With PET-MAD-S 1.6 (machine-learned potential), we obtain for ordered Ga₀.₅Al₀.₅P in P3m1 (at the lattice parameters of GaAlAs₂) (remark: without LO-TO splitting) a top optical phonon of 403 cm-1.
Calculations on HfC (hafnium carbide) in P6₃mc (biaxially strained by -1.5% in the (0001) plane, cell otherwise fixed) with DFT-PBE (remark: without LO-TO splitting) yield a top optical phonon of 673 cm-1.